Computed values

Formula  Space group  Functional  Remark  Result
crystal of GaAs with zinc doping of 10^20.1 per cm³, thermally annealed at 400 °C following 700 °C growth at anion share 0.9 under hydrogen at 10^−1 bar  -  VASP (PBEsol)  -  log10 of the hole concentration in cm⁻³ 20.10; thermal ionisation energy of the acceptor 0.0212 eV; log10 dopant solubility [cm^-3] 20.65; thermodynamic supersaturation -0.299 eV
Cd2O6PbTi  R3  G₀W₀@r²SCAN  -  theoretical G₀W₀ quasiparticle band gap 2.48 eV
WS2 incorporating 30% MoS2 and 10^19.5 niobium atoms per cm³, grown at 900 °C with anion share 1 under a hydrogen pressure of 10^−4 bar and subsequently heat-treated at 550 °C  -  VASP (PBEsol with hybrid band edges)  hydrogen from H2 or its compound with the anion, whichever gives it the lower chemical potential; in holes, at the solubility limit  log10 of the doping limit per cubic centimeter 19.73
HgZn  R-3m  r²SCAN+rVV10  -  V/N 19 Å³/atom
B2GaIr2(101)  I4/mmm  DFT (PBE)  -  specific surface energy 1.4 J/m2
BP containing 10^20.37 Be atoms/cm³, grown at 1100 °C and anion richness 0.35 (0 = anion-poor, 1 = anion-rich)  -  VASP (PBEsol)  in holes, at the solubility limit  log10 of the doping limit per cubic centimeter 19.74
Lu2Os  I4/mcm  DFT (PBE)  -  mass density 13.07 g/cc; energy of cohesion 5.87 eV per atom; DOS(EF) 0.59 per eV per atom
(001) surface of Sn-containing Si at +3% strain and a relative H chemical potential of −0.38 eV  -  Ours   (LDA)  -  surface energy γ 0.680 J/m2; distance in chemical potential to a phase boundary 0.15 eV; seg. energy -0.166 eV